Calculated properties

We ran r²SCAN on an O atom (bonded to 2 In and 1 Zn; 3.24 Å from the defect) at an O vacancy holding one H (charge -1; as H on metal; the missing O was bonded to 2 In and 1 Ga; nearest metals In at 1.9 Å, In at 2.5 Å, Ga at 3.1 Å, Ga at 3.7 Å and Ga at 3.8 Å) in glassy InGaZnO₄ (remark: such values missed their lab check; a learned potential made the glass; it may ionize in a larger cell; metals trap two of the electrons, and in HSE06 such forms are almost never as stable as charge +1) and found that its ¹⁷O quadrupole coupling constant (C_Q) is 4.78 MHz and its quadrupolar asymmetry parameter η_Q is 0.60.